intermetallic Fe5Ir (P4/mmm, no. 123)
functional: r²SCAN
magnetization M: 2.46 μB per atom

iron aluminum boride Fe3Al2B2 (Cmmm, no. 65)
functional: GGA-PBEsol
magnetization M: 0.28 μB per atom